Calculated properties

We ran vdW-DF on pseudocubic Si3P4 [P-43m, #215] and found that its V/N is 20 Å³ per atom.
When VAg3Cu2 [P4/mmm, #123] is calculated with PET-MAD-S 1.6 (machine-learned potential) (remark: not the ground state), the bulk elastic modulus is 123 GPa.
We ran PBEsol+SOC on hexagonal niobium diboride (+1.6% biaxial strain in the (10-10) plane, other dimensions held) and found that its density of states N(E) averaged over approximately E_F ± 0.2 eV is 0.352 states/eV per atom, its avg. Fermi velocity v_F is 7.992 10⁵ m/s, its total energy per atom referenced to zero strain is 10.26 meV per atom and its half-trace of the in-plane stress tensor (compression negative) is 10.90 GPa.
We ran r²SCAN on Sc2Ru3In [Cmmm] and found that its enthalpy of formation is -0.4 eV atom⁻¹.
When PdAgN2 [R-3m, #166] is calculated with MACE-MPA-0 (machine-learned potential), the softest optical mode frequency at q = 0 (negative if unstable) is 77.15 1/cm.
We ran GGA-PBEsol on MgY2Cu [P4/mmm] and found that its Debye temperature derived from elastic moduli is 259.6 K.
We ran r²SCAN on SrNiAuCd [R3m, #160] and found that its softest optical mode frequency at q = 0 (negative if unstable) is 70.93 1/cm.
When NbFeNiGa [I-4m2, #119] is calculated with GGA-PBEsol, the V/N is 13 Å³ per atom.
When WNbMo3 [R3m, #160] is calculated with OFR2, the density of states N(E) averaged over approximately E_F ± 0.2 eV is 0.442 states/eV per atom.
When NiAgAl2 [Fm-3m, #225] is calculated with HSE12s, the bulk elastic modulus is 135 GPa.
When Ti2CuNi3Al2 [P-4m2, #115] is calculated with LDA, the enthalpy of formation is -0.6 eV atom⁻¹.
When Sn6SiO8 [F-43m] (at 7.5 GPa) is calculated with HISS, the computed band-gap energy is 1.7 eV.
When Ta4WMoRu2 [Amm2] is calculated with r²SCAN, the enthalpy of formation is -0.4 eV atom⁻¹.
When LaGaAl [P63/mmc, #194] is calculated with r²SCAN, the computed band-gap energy is 0.0 eV.
We ran LDA on V2MoSi [Ama2, #40] (remark: doubtful: the average over energy may be far from the value at the Fermi level itself, and can even change the other way) and found that its density of states N(E) averaged over approximately E_F ± 0.2 eV is 0.747 states/eV per atom.
When TaTi2SiC4 [P3m1, #156] (-2.4% uniaxial strain along [0001], other dimensions held) is calculated with MACE-MPA-0 (machine-learned potential) (remark: without LO-TO splitting), the ω_max(Γ) is 612 1/cm.